1. a-SiO2 (4.1 OH/nm²), reaction O-H* + Ru(chd)(CO)3 → O-Ru(CO)3(chd·H)* (Ru(chd)(CO)3 = tricarbonyl(1,3-cyclohexadiene)ruthenium) at a full inhibitor layer of bis(dimethylamino)dimethylsilane (bound by SiMe2(NMe2)2 + H* → SiC4H12N* + C2H7N; 2.1 per nm²), at a gas pressure of 10 Pa, in a 1.45 nm² simulation cell: transition-state theory on ωB97M-V//r²SCAN+rVV10 (remark: not checked against measurements; from a constrained structure, not a true saddle; one patch of a glass that a learned potential made; the final products' energy is unknown; the slab has a lower form; with estimated vibrations) log10 of net reaction events per site per second at 150 °C, disregarding competing reactions -45.4, log10 of net reaction events per site per second at 250 °C, disregarding competing reactions -37.1, log10 of net reaction events per site per second at 350 °C, disregarding competing reactions -31.4
2. interstitial O2 in amorphous In-Ga-O (In:Ga = 2:1), at a site beside a void where it rests at charge 0 as a triplet O2 molecule, with O bonded to In at 2.40 Å, and O bonded to In at 2.63 Å: r²SCAN (remark: a learned potential made the glass; not checked against measurements, and a related check on crystals missed; one site in one model) E_c − ε(0/2-) 0.60 eV, E_c − ε(0/-) 0.98 eV, E_c − ε(-/2-) 0.21 eV
3. ferroelectric orthorhombic hafnium oxide, O_{i} defect, charge +1, spin 1/2, about C1 symmetry, nucleus: O with 3 Hf at 2.06 to 2.15 Å, 2.55 Å from the atom with the most spin: HSE06 (remark: this charge is never the stable one; the electron may be partly the host's own) principal component of A(¹⁷O) with the smallest absolute value -2.11 MHz, intermediate-magnitude principal value of the ¹⁷O hyperfine tensor -2.28 MHz, ¹⁷O principal hyperfine coupling constant (largest in magnitude) -21.0 MHz, core correction A_1c to the ¹⁷O Fermi-contact hyperfine coupling 5.08 MHz
4. interstitial N at the coincidence interface of B20 CoSi(001) with bcc Ta(110), most stable site, one solute atom per 1.15 nm², matched at 6:15 surface cells, rotated by 1°, Ta strained by 2.7% and -3.2%: r²SCAN (remark: an idealized interface, with no sites tried inside the Ta; the host has moments that may be an artifact; the interface was relaxed in a higher electronic state) d_min(N-Ta) at the N solute 1.99 Å, Bader charge of the N solute -1.73 e, Voronoi atomic volume of segregated N 10.9 Å^3
5. the gas-phase ion-pair formation e⁻ + TiCl4(OMe2) → TiCl3(OMe2)⁺ + Cl⁻ + e⁻: ωB97M-V//ωB97X-D3(BJ) (remark: not checked against measurements) thermodynamic threshold energy at 0 K 6.70 eV
6. antipolar orthorhombic Pbca HfO2 with a calcium cation fraction of 3.12% and a compensating oxygen-vacancy concentration of 1.56% of O sites, in-plane lattice fixed to the polar phase's (111) plane at -3% biaxial strain, most stable orientation of this phase, one Hf31CaO63 special quasirandom structure: r²SCAN (remark: not checked against measurements) energy difference from the polar Pca2_1 film, E − E_film(Pca2_1) -25.5 meV per formula unit
7. gaseous MeOCH2CH2OMe, name: 1,2-dimethoxyethane: ωB97X-D3(BJ) zero-point energy 3.877 eV
8. β-Si3N4 (0001) with surface densities of 6.0 nm⁻² for NH2 and 6.0 nm⁻² for NH, Cl atom (in AlCl2H5HfN3; bonded to Al) of the adsorbed product of the step Hf-N-H* + AlCl3 → Hf-N-AlCl2* + HCl (earlier: HfCl4 binds at N-H and loses Cl as HCl, then NH3 replaces the grafted group's Cl with NH2, releasing HCl (three times)), surface concentration Γ = 0.67 nm⁻²: r²SCAN+rVV10 (remark: the product may have lower forms) d(Cl–Al) 2.13 Å, Δz above the uppermost heavy atom of the adsorbate-free surface 4.7 Å
9. SiMe3(NHSiMe3) adsorbed on Si(100)-(2×1), with one H on each dimer atom, coverage 0.85 per nm², intact: r²SCAN+rVV10 (remark: not checked against measurements) adsorbate binding energy E_b (more negative = stronger binding) -0.48 eV
10. gas-phase dissociative ionization e⁻ + BMe(NEtMe) → BMe + NEtMe⁺ (rearranged) + 2 e⁻: PBE0-D3(BJ)//ωB97X-D3(BJ) (remark: not checked against measurements) thermodynamic threshold energy at 0 K 9.58 eV
11. solid Ga3(NMe2)3H6, 4 formula units per primitive cell of the P21/c molecular crystal: PBE0-D4//rev-vdW-DF2 (remark: the same calculation in rev-vdW-DF2 missed its lab check on differences between like compounds; melting and decomposition are ignored; this method overstates metal-organics' vapor pressures, on average over tenfold) log10(p_vap/Pa) at 25 °C -1.7, log10(p_vap/Pa) at 75 °C 0.6, log10(p_vap/Pa) at 125 °C 2.4, temperature at which the vapour pressure of the solid reaches 1 Torr 390 K
12. gas-phase electron-impact dissociative ionization Se(SiH3) + e⁻ → SiH3⁺ + Se + 2e⁻: CCSD(T)//ωB97X-D3(BJ) (remark: not checked against measurements) thermodynamic threshold energy at 0 K 11.18 eV
13. Ti(N(CH3)2)2(NH2)Cl adsorbed on N/Ti-terminated TiN(100): r²SCAN+rVV10//rev-vdW-DF2 (remark: the same calculation in rev-vdW-DF2 missed its lab check) formation energy relative to Ti(s), CH4(g), NH3(g), HCl(g) and H2(g) -2.68 eV
14. clean Mo(110) + 3.6 H/nm², recoil ejection of Mo from the surface, kick along the outward normal to the Mo atom, which has 10 Mo-Mo and 1 Mo-H bonds to the surface and lies 1.07 Å below the highest atom, 0.84 nm² cell at 0 K, one trajectory after a recoil of 8.206 eV: r²SCAN molecular dynamics max. Mo restoring force 2.84 eV/Å, upward displacement of the Mo atom at maximum force 0.72 Å, polar emission angle as the Mo comes clear of the surface 9 degrees, in-plane kinetic energy of Mo on leaving the surface 0.01 eV, substrate kinetic energy as the molybdenum atom escapes from the surface 0.27 eV, max atomic displacement (slab atoms, at the time of Mo escape) 0.27 Å
15. amorphous InGaZnO4, Ga atom (bonded to 5 O; 2.71 Å from the defect) at an O vacancy (charge +2; the missing O was bonded to 1 In, 1 Ga and 1 Zn; nearest metals Ga at 2.3 Å, In at 2.5 Å, Zn at 2.7 Å, Ga at 2.7 Å and Ga at 3.2 Å): HSE06 on r²SCAN geometries (remark: such values missed their lab check; a learned potential made the glass) ⁷¹Ga quadrupole coupling C_Q (eQV_zz/h) 16.8 MHz
16. hexafluorobutadiene adsorbed on amorphous Al2O3 with 7.2 F per nm², associative (non-dissociative) adsorption at 0.90 nm⁻²: r²SCAN+rVV10 (remark: one small patch, and a learned potential made the glass; the surface is metastable, as it has a lower form) surface distortion energy 0.17 eV, adsorbate strain energy (distortion/interaction analysis) 0.09 eV, interaction energy between the deformed adsorbate and the deformed surface -1.22 eV, nonlocal correlation contribution to the adsorption energy (dispersion) -0.38 eV
17. β-gallium oxide (space group C2/m, No. 12), substitutional vanadium on the Ga site, 4i lattice site, nearest-neighbour shell of 6 O atoms, mean separation 2.00 Å: r²SCAN with HSE06 band edges (remark: less sure for a partly filled d or f shell; the host's gap may be too narrow; this method missed its lab check) ε(2+/+) − E_v 1.43 eV, E_c − ε(2+/+) 2.76 eV, ε(+/0) − E_v 2.71 eV, E_c − ε(+/0) 1.48 eV
18. Zr-substituted wurtzite GaN (cation-site fraction 18.8%) with compensating cation vacancies (cation-site fraction 6.25%), zero pressure, one Ga36Zr9N48 SQS: PBEsol (remark: not checked against measurements) a 3.274 Å, unit-cell dimension along the c axis 5.180 Å
19. aluminum nitride, Hf_{Al}-O_{N} pair, global-minimum configuration found for each charge state: r²SCAN (remark: not checked against measurements) V_rel (q = 0) 12.0 Å^3, rate of change of formation energy with (001) in-plane biaxial tensile strain at charge 0 -213 meV/%, strain derivative of the defect formation energy for uniaxial stress along [100] (tensile strain positive), charge state 0, minimum over defect orientations -77 meV/%, highest slope of formation energy vs. tensile strain among defect orientations, uniaxial stress along [100], charge 0 -75 meV/%
20. bare Ir(111), N atom (bonded to 2 C and Si; one of 3 alike) of intact adsorbed SiH(NMe2)3, coverage 0.98 per nm²: r²SCAN ΔSCF on r²SCAN+rVV10 geometries (remark: not checked against measurements; at best metastable, as a reacted form is lower) N 1s core-level shift relative to N bonded to 2 C and Si in gas-phase SiH(NMe2)3, with the work function of the adsorbate-free surface added 0.56 eV, initial-state part of the N 1s shift (relative to N bonded to 2 C and Si in gaseous SiH(NMe2)3, after adding the adsorbate-free surface's work function) 2.40 eV, final-state (screening) part of the N 1s shift (relative to N bonded to 2 C and Si in gaseous SiH(NMe2)3, after adding the adsorbate-free surface's work function) -1.84 eV
21. an isolated pair of neutral Y and La atoms, lowest electronic state found, relative to the separate atoms: scalar-relativistic PBE0 (remark: not checked against measurements) interatomic potential energy U(r) at r = 2.4 Å -1.358 eV
22. vacuum-separated Hf0.5Zr0.5O2 (-111) slab containing 5 cation layers and constructed from the monoclinic structure (space group P21/c), alternating planes of hafnium and zirconium, subjected to a biaxial strain of +3%, pristine surfaces: r²SCAN+rVV10 (remark: not checked against measurements) ECN of cation layer 1 from each surface, averaged over the two sides 5.6, ECN of cation layer 2 from each surface, averaged over the two sides 6.6, ECN of cation layer 3 from each surface, averaged over the two sides 6.5
23. CH3CHCH3* on Si-terminated TiSi2(021) (C49 phase, cell with a < c < b): rev-vdW-DF2 q_ads (Bader) -0.64 e, adsorbate-induced work function change, one adsorbate per 1.36 nm² -0.37 eV, highest-frequency harmonic mode of the adsorbate 3000 cm-1
24. the reactant complex of the gas-phase oxidative addition Ir(Me-amd)(CO) + HCl → IrH(Me-amd)Cl(CO), singlet; Me-amd: N,N'-dimethylacetamidinate: r²SCAN-D4//ωB97X-D3(BJ) (remark: not checked against measurements) enthalpy change from the free reactants at 298 K -88.4 kJ/mol
25. SiI3CH2CHCH2 adsorbed on Ni/Si-terminated NiSi(111): optB88-vdW//rev-vdW-DF2 (remark: the same calculation in rev-vdW-DF2 missed its lab check) adsorption energy ΔE_ads (exothermic negative) -2.00 eV, formation energy (gas-phase reference states: CH4, SiH4, HI, H2) -1.29 eV
26. amorphous In-Ga-Zn-O (In:Ga:Zn = 4:2:3), In atom (bonded to 5 O and 1 H; to 6 O without the defect; 1.92 Å from the defect) at an O vacancy holding one H (charge +1; as H on metal; the missing O was bonded to 2 In and 1 Ga; nearest metals Ga at 1.6 Å, In at 2.1 Å, In at 2.9 Å, In at 3.1 Å and Ga at 3.2 Å): r²SCAN (remark: such values missed their lab check, which had only other elements; a learned potential made the glass) indium-115 quadrupolar coupling C_Q -261 MHz, η_Q 0.37
27. heavily germanium-doped GaAs (F-43m, 1.4×10²¹ dopant atoms/cm³ on 6.25% of the gallium sites), periodically doped with neutral impurities, r2SCAN cell parameters from before doping, excluding SOC: HSE06 on r²SCAN geometries (remark: this method missed its lab check) computed E_g(charged) − E_g(neutral) for the undoped host with as many extra electrons in jellium -0.014 eV
28. W(OH)* + H* → W* + H2O* step on the Si-terminated (112) facet of tetragonal WSi2: rev-vdW-DF2 (remark: the saddle is only one stage's, and another may be higher; DFT didn't follow the whole path) d_TS(W-O), breaking bond 2.09 Å, TS O···H distance (bond formation) 1.40 Å, magnitude of the TS imaginary frequency with the slab atoms held fixed 1430 cm-1, net charge on the adsorbate at the saddle point (Bader partitioning) 0.01 e, zero-point energy contribution to the forward activation barrier -0.08 eV
29. amorphous In-Ga-Zn-O (In:Ga:Zn = 1:1:2), O atom (neighbours In at 2.03 Å (which has 5 O), In at 2.06 Å (4 O), Zn at 2.06 Å (5 O); 3.49 Å from the defect) at an O vacancy holding one H (charge 0; as H on metal; the missing O was bonded to 1 In and 2 Zn; nearest metals Zn at 1.8 Å, Zn at 2.2 Å, Zn at 2.8 Å, In at 3.0 Å and Zn at 3.3 Å): r²SCAN (remark: a learned potential made the glass; it may ionize in a larger cell; this form is never the stable one in HSE06) s-orbital spin population in the atom's PAW sphere 0.008 electrons, p spin population ρ_p inside the atom's PAW sphere 0.082 electrons
30. neutral Ti atom interacting with a neutral Rh atom in vacuum, lowest-lying electronic state obtained: scalar-relativistic r²SCAN E_HOMO at R = 0.6 Å -3.10 eV, E_HOMO at R = 0.7 Å -2.81 eV, E_HOMO at R = 0.8 Å -2.83 eV, E_HOMO at R = 0.9 Å -2.99 eV, E_HOMO at R = 1 Å -3.13 eV, E_HOMO at R = 1.1 Å -3.19 eV
31. titanium (space group P63/mmc, No. 194), tensile loading in the [2-1-10] direction, uniaxial stress state: RPBE (remark: not checked against measurements; in r2SCAN the structure is unstable, or nearly so, even before it's strained; sensitive to the electronic smearing; earlier instabilities weren't tested) engineering tensile strain at peak stress 6.2 %
32. disordered RuO2 on Ru(0001) with an OH density of 3.8 nm⁻² (ruthenium native-oxide model), reaction O-H* + MoOCl4 → O-MoOCl3* + HCl, in-plane cell area 1.57 nm²: RPBE//r²SCAN+rVV10 (remark: r2SCAN+rVV10 missed its lab check on barriers; its electronic state is in doubt; one patch of a glass that a learned potential made; other bonds change too) transition-state energy relative to the separated reactants 1.18 eV